Relaxed structures from a DFT study of the etch step HCl(g) → Cl (on 1 Y) + H (on 1 O) (HCl splitting its H-Cl bond, starting over Y and O) on hydroxylated bixbyite Y2O3(111), with 3.1 bridging OH per nm²

They can include metastable forms and reference structures, such as a clean host or a free molecule. Learned potentials proposed many of the starting structures, and made any amorphous part.

A slab (ClH13O78Y48), relaxed in r2SCAN+rVV10 with the first 49 atoms held:
140
Lattice="14.9658 0 0 -7.4829 12.9608 0 0 0 25" pbc="T T F"
H -1.825 3.313 6.002
H 5.525 9.718 6.001
H -3.696 12.884 6
H 0.259 6.599 6.153
H -1.896 9.438 6.152
H 1.63 9.884 6.155
O -1.912 3.443 6.949
O 5.454 9.577 6.948
O -3.539 12.894 6.947
O 0.044 6.606 7.089
O -1.782 9.615 7.089
O 1.737 9.692 7.09
O 3.625 6.319 7.573
O -3.821 6.657 7.573
O 0.195 12.936 7.573
O 10.947 0.073 7.771
O 9.253 3.141 7.771
O 2.074 3.438 7.77
O 5.58 3.372 7.772
O 7.615 6.438 7.772
O 9.425 9.44 7.77
Y -1.958 5.545 8.085
Y 3.656 8.487 8.086
Y -1.699 11.879 8.085
Y 3.739 2.058 8.239
Y 7.326 2.067 8.162
Y 11.31 2.204 8.24
Y 9.509 5.306 8.162
Y 5.612 5.577 8.162
Y 7.398 8.688 8.24
Y 1.765 5.472 8.427
Y -0.001 8.637 8.361
Y -3.624 8.691 8.426
Y 1.857 11.748 8.427
Y 0.221 2.395 8.503
Y -5.519 11.567 8.505
Y 5.295 11.95 8.504
O 1.839 0.818 8.775
O 13.335 1.179 8.775
O 7.274 10.954 8.776
O 5.481 0.798 9.087
O 11.531 4.343 9.086
O -0.263 4.528 9.118
O 5.435 7.81 9.087
O 3.69 10.464 9.118
O -3.429 10.92 9.118
O -1.657 7.545 9.301
O 1.773 7.75 9.302
O -0.12 10.617 9.302
O 7.579 2.3 10.325
O 5.711 5.237 10.31
O 9.17 5.381 10.315
O 11.016 1.922 10.493
O 3.647 2.443 10.478
O 7.784 8.575 10.478
O 2.047 5.165 10.631
O -4.045 8.602 10.642
O 1.983 12.157 10.649
O 0.235 2.15 10.731
O -5.736 11.687 10.732
O 5.512 12.078 10.724
Y 2.101 0.946 11.113
Y 13.096 1.336 11.113
Y 7.254 10.663 11.109
Y 5.624 1.331 11.197
Y 10.983 4.171 11.198
Y 5.842 7.422 11.19
Y 0.008 4.33 11.308
Y -3.745 10.79 11.321
Y 3.737 10.807 11.321
Y 7.493 4.309 11.378
Y 9.127 1.209 11.538
Y 3.963 4.453 11.455
Y 1.873 7.313 11.532
Y 9.346 7.287 11.493
Y -2.109 7.679 11.531
Y 0.22 10.925 11.528
O -0.221 6.496 11.901
O 1.976 9.532 11.903
O -1.766 9.899 11.904
O 4.028 0.025 12.015
O 12.946 3.477 11.976
O 5.498 9.458 12.003
O 7.192 0.047 12.234
O 11.312 6.179 12.189
O 3.936 6.709 12.174
O 5.777 3.229 12.402
O 7.39 6.326 12.402
O 9.265 3.377 12.451
O 13.198 0.847 13.339
O 1.64 1.107 13.35
O 7.63 10.975 13.348
O 0.292 4.141 13.507
O -4.056 10.67 13.527
O 3.813 11.17 13.503
O 3.401 4.3 13.561
O 9.483 7.83 13.595
O 9.489 0.824 13.664
O -1.844 7.797 13.843
O 0.168 10.611 13.832
O 1.635 7.48 13.856
Y -0.203 6.251 14.141
Y -2.005 9.994 14.15
Y -1.718 3.16 14.17
Y 2.207 9.68 14.169
Y 5.641 9.871 14.206
Y -3.858 12.907 14.224
Y 7.479 12.951 14.288
Y 3.624 6.474 14.412
Y -3.729 6.566 14.424
Y 5.285 3.438 14.49
Y 0.144 12.741 14.47
Y 11.294 0.13 14.636
Y 9.445 3.041 14.642
Y 1.911 3.078 14.572
Y 7.648 6.575 14.552
Y 9.182 9.726 14.575
O 4.03 8.581 14.846
O 7.187 2.251 14.948
O -2.05 5.195 14.856
O 9.399 5.255 14.95
O 5.671 5.546 14.918
O -1.938 12.135 14.891
O 11.425 2.345 14.971
O 3.773 1.988 15.104
O 7.29 8.673 15.092
O -0.04 2.035 15.555
O 2.109 11.591 15.583
O 5.753 11.904 15.573
O -5.684 11.98 15.561
O 1.878 5.216 15.689
O -3.87 8.744 15.678
H 7.31 2.079 15.899
H -0.297 2.059 16.481
H 5.843 11.69 16.505
H 1.974 11.793 16.514
H -5.572 12.175 16.495
H 1.787 5.345 16.637
H -3.718 8.76 16.627
Cl 9.075 1.279 16.949

A slab (ClH13O78Y48), relaxed in r2SCAN+rVV10 with the first 49 atoms held:
140
Lattice="14.9658 0 0 -7.4829 12.9608 0 0 0 25" pbc="T T F"
H -1.825 3.313 6.002
H 5.525 9.718 6.001
H -3.696 12.884 6
H 0.259 6.599 6.153
H -1.896 9.438 6.152
H 1.63 9.884 6.155
O -1.912 3.443 6.949
O 5.454 9.577 6.948
O -3.539 12.894 6.947
O 0.044 6.606 7.089
O -1.782 9.615 7.089
O 1.737 9.692 7.09
O 3.625 6.319 7.573
O -3.821 6.657 7.573
O 0.195 12.936 7.573
O 10.947 0.073 7.771
O 9.253 3.141 7.771
O 2.074 3.438 7.77
O 5.58 3.372 7.772
O 7.615 6.438 7.772
O 9.425 9.44 7.77
Y -1.958 5.545 8.085
Y 3.656 8.487 8.086
Y -1.699 11.879 8.085
Y 3.739 2.058 8.239
Y 7.326 2.067 8.162
Y 11.31 2.204 8.24
Y 9.509 5.306 8.162
Y 5.612 5.577 8.162
Y 7.398 8.688 8.24
Y 1.765 5.472 8.427
Y -0.001 8.637 8.361
Y -3.624 8.691 8.426
Y 1.857 11.748 8.427
Y 0.221 2.395 8.503
Y -5.519 11.567 8.505
Y 5.295 11.95 8.504
O 1.839 0.818 8.775
O 13.335 1.179 8.775
O 7.274 10.954 8.776
O 5.481 0.798 9.087
O 11.531 4.343 9.086
O -0.263 4.528 9.118
O 5.435 7.81 9.087
O 3.69 10.464 9.118
O -3.429 10.92 9.118
O -1.657 7.545 9.301
O 1.773 7.75 9.302
O -0.12 10.617 9.302
O 7.59 2.296 10.319
O 5.715 5.244 10.303
O 9.172 5.381 10.313
O 11.026 1.926 10.488
O 3.636 2.437 10.472
O 7.784 8.575 10.478
O 2.043 5.165 10.63
O -4.044 8.599 10.642
O 0.227 2.148 10.735
O -5.737 11.682 10.732
O 5.512 12.081 10.735
O 1.995 12.155 10.653
Y 2.099 0.943 11.112
Y 13.087 1.333 11.118
Y 7.254 10.658 11.11
Y 5.625 1.334 11.196
Y 10.98 4.18 11.192
Y 5.842 7.415 11.188
Y 0.024 4.336 11.296
Y -3.745 10.786 11.322
Y 3.736 10.801 11.324
Y 7.483 4.303 11.373
Y 9.14 1.211 11.532
Y 3.972 4.443 11.463
Y 1.881 7.308 11.535
Y 9.342 7.285 11.49
Y -2.111 7.68 11.531
Y 0.225 10.932 11.542
O -0.222 6.493 11.906
O 1.981 9.526 11.909
O -1.762 9.896 11.9
O 4.026 0.018 12.013
O 12.949 3.481 11.979
O 5.494 9.455 12.001
O 7.21 0.061 12.221
O 11.314 6.177 12.189
O 3.941 6.701 12.176
O 5.751 3.242 12.35
O 9.276 3.377 12.436
O 7.391 6.323 12.396
O 1.618 1.097 13.346
O 7.617 10.977 13.348
O 13.138 0.893 13.395
O 0.297 4.135 13.51
O -4.055 10.65 13.528
O 3.807 11.154 13.525
O 3.418 4.282 13.561
O 9.483 7.815 13.593
O 9.582 0.852 13.662
O 0.167 10.631 13.822
O 1.635 7.461 13.858
O -1.848 7.79 13.856
Y -1.633 3.181 14.126
Y -0.204 6.263 14.14
Y -1.978 10.004 14.141
Y 2.182 9.659 14.175
Y 5.638 9.839 14.208
Y -3.874 12.889 14.218
Y 7.459 12.947 14.291
Y 3.648 6.428 14.413
Y -3.747 6.549 14.422
Y 5.396 3.341 14.504
Y 7.639 6.557 14.55
Y 0.08 12.877 14.463
Y 9.232 3.002 14.617
Y 1.96 3.071 14.572
Y 9.182 9.71 14.576
Y 11.25 0.024 14.7
O 7.242 2.19 14.729
O 4.026 8.556 14.841
O -2.054 5.168 14.855
O 9.374 5.22 14.943
O 5.698 5.5 14.906
O -1.953 12.134 14.879
O 3.788 1.956 15.088
O 7.289 8.66 15.091
O 11.497 2.395 15.212
O -0.024 2.038 15.555
O 2.092 11.556 15.599
O 5.752 11.873 15.589
O -5.71 11.973 15.558
O 1.892 5.198 15.695
O -3.916 8.696 15.697
H 11.361 2.524 16.159
H -0.255 2.078 16.487
H 5.87 11.643 16.515
H 1.963 11.763 16.53
H -5.588 12.169 16.49
H 1.813 5.327 16.644
H -3.757 8.717 16.645
Cl 9.455 1.27 16.954
